Simulation summary

[the Boltzmann equation for a metal (on r2SCAN's electron-phonon coupling, with PBEsol's spin-orbit correction)] Ta8Mo in I4/mmm: r2SCAN electron mean free path at 300 K, including any spin-orbit correction = 3.3 nm, resistivity due to electron-phonon scattering at 300 K = 22.16 micro-ohm cm, 300 K resistivity of 8-nm-wide square nanowires from r2SCAN, corrected for spin-orbit interaction where applicable = 19.9 micro-ohm cm, Drude relaxation time at 300 K (r2SCAN, with any spin-orbit correction) = 5.5 fs, r2SCAN electrical resistivity anisotropy ratio (max/min, including any SOC correction) = 1.87, phonon-limited resistivity at 300 K along the most conductive direction (r2SCAN, with any spin-orbit correction) = 15.30 micro-ohm cm
[HSE06] LaMnSbO6 in P-31c: calculated smallest direct band-gap energy E_g,dir = 4.38 eV, calculated band gap with SOC = 4.37 eV
[r2SCAN+rVV10] Ag2InAlTe4 (silver indium aluminum telluride) in I-4: lattice contribution to the thermal conductivity along a at 300 K (Boltzmann transport, r2SCAN functional) = 1.48 W/m·K, phonon thermal conductivity along b at 300 K from r²SCAN Boltzmann transport calculations = 1.48 W/m·K, κ_ph ∥ c (300 K, BTE, r2SCAN) = 1.38 W/m·K, phonon mean free path at 50% cumulative lattice thermal conductivity at 300 K (BTE, r2SCAN) = 79.9 nm, mean κ_lat at 300 K with no phonon–isotope scattering (r2SCAN phonon BTE) = 1.45 W/m·K, relative weight of four-phonon processes in the scattering of heat-conducting phonons at 300 K (r2SCAN Boltzmann transport) = 29.0 %
[r2SCANh] ZnAlAsS in R3m: total (electronic + ionic) dielectric constant = 9.5
[r2SCAN] Sc3IrZn2 intermetallic in Cmmm: width of the spectral range with hyperbolic behavior = 0.00 eV, metric chroma (C*) = 5, CIELAB lightness = 74, CIELAB a* = 3, yellowness (b*) = 3, minimum ħω_p over polarizations = 3.36 eV
[r2SCAN] Hf2CBi in R-3m: calculated band gap = 0.00 eV
[HSE06, on the structure from r2SCAN+U, of the electrons alone, at long wavelengths] GdCuO3 (gadolinium copper oxide) in R-3c: optical anisotropy Δn = 0.196, optical index n = 3.081
[HSE06] Y3AlS6 (yttrium aluminum sulfide) in Cmc2_1: calculated smallest direct band-gap energy E_g,dir = 3.22 eV, calculated band gap with SOC = 3.21 eV
[r2SCAN, of the electrons alone, at long wavelengths] 1:2 ordered perovskite Ba3MgTa2O9: optical anisotropy Δn = 0.023, optical index n = 2.064
[r2SCAN] Gd3AlS6 in Cmc21: frequency of the lowest Γ-point optical mode = 68 cm⁻¹
[r2SCANh] In2GeTe in I-42d: magnetic moment = 0.00 μB per atom
[r2SCAN] Na2Mg2(SO4)3 in C2/c: magnetic moment = 0.00 μB per atom
[r2SCAN+rVV10] CeRu2Si2 in I4/mmm: largest principal value of the plasma frequency tensor = 4.28 eV, plasma frequency anisotropy (ω_p,max − ω_p,min) = 1.58 eV
[G0W0 from r2SCAN] HfMo2 in Fd-3m: reduction in band dispersion at E_F by G₀W₀ corrections to r²SCAN = 2 %, occupied quasiparticle bandwidth from one-shot GW on r2SCAN = 6.97 eV, quasiparticle renormalization factor Z at E_F from G₀W₀ on top of r²SCAN = 0.722
[r2SCAN+U] KBaGdMo3O12 in Cc: ΔE_f = -2.57 eV atom⁻¹
[PBEsol] VMn2B4 (vanadium manganese boride) in Immm: average current spin polarisation with electron–phonon scattering alone = 19 %, max. current spin polarization P_max over all directions (e–ph scattering only) = 45 %, abs(mean current spin polarization), e–ph scattering only = 19 %, phonon-limited electrical resistivity at 300 K in the lowest-resistivity direction = 13.88 micro-ohm cm
[r2SCAN+U] LiNiBO3 in C2/c: rigidity modulus = 39 GPa, Young's modulus of elasticity = 104 GPa
[r2SCAN, from the optical spectrum] La5Ge3 (lanthanum germanide) in P6_3/mcm: ω_p,intra = 1.77 eV
[r2SCAN+rVV10] CuIn5S8 in C2: volumetric mass density = 4.37 g/cm³, decomposition energy (negative if stable) = 55 meV/atom, cohesive energy of the solid = 3.69 eV atom⁻¹; vs experiment: Cu0.5In2.5S4 (alloy, spinel, Fd-3m): density 4.85 g/cm³ (X-ray density)
[Boltzmann equation in r2SCAN+U] V2SiO5 in Fddd (remark: without scattering by spins): κ_lat anisotropy ratio (max/min) at 300 K from BTE calculations using r2SCAN with a Hubbard U correction = 2.47, κ_lat along the lowest-conductivity axis (T = 300 K, BTE, r²SCAN+U) = 6.87 W/m·K, orientation-averaged phonon thermal conductivity at T = 300 K from r²SCAN+U Boltzmann transport calculations = 13.20 W/m·K
[PBEsol, with independent particles] YPd2Si2 (yttrium palladium silicide) in I4/mmm, gap: HSE06, wavelength: 248, period: 100, width: 30, height: 150: film RI at 248 nm = 2.26, k (film, λ = 248 nm) = 1.76
[r2SCAN] Pd5InP (palladium indium phosphide) in P4/mmm, (101) surface plane: surface formation energy = 1.47 J/m²
[r2SCAN] benitoite-type BaSi4O9: r2SCAN high-frequency relative permittivity = 2.75
[r2SCAN] SrCu3As2 in C2/m, (20-1) surface: vacuum work function = 4.22 eV
[LDA] Cu7Zn9 intermetallic in Pm-3m, (210) surface plane: surface formation energy = 1.65 J/m²
[r2SCAN+rVV10] Cu2ZnSiTe2S2 in P1: magnetic moment = 0.00 μB per atom
[r2SCAN] TiV2MoZn2C2 in P3m1: volumetric mass density = 6.59 g/cm³, decomposition energy (negative if stable) = 87 meV/atom, density of states at the Fermi level = 0.46 per eV per atom
[DD-r2SCANH with spin-orbit coupling] pyrochlore Lu2Ti2O7 in Fd-3m: offset of the lowest direct gap above the band gap computed with DD-r²SCANH = 0.03 eV
[PBEsol] SrLa3Te4 in Cmmm: mean atomic volume = 33.2 A^3/atom
[r2SCAN0] LuZnGaO4 in R3m: magnetic moment = 0.00 μB per atom
[r2SCAN+rVV10] hexagonal CdTe(21-30) surface: surface formation energy = 0.34 J/m²
[r2SCAN] CuNi4S8 (copper nickel sulfide) in F-43m: attenuation length at a wavelength of 30.4 nm from time-dependent DFT = 52.8 nm, attenuation length at a wavelength of 58.4 nm from time-dependent DFT = 9.6 nm, reflectance at a wavelength of 30.4 nm from time-dependent density functional theory = 0.40 %, reflectance at a wavelength of 58.4 nm from time-dependent density functional theory = 21.7 %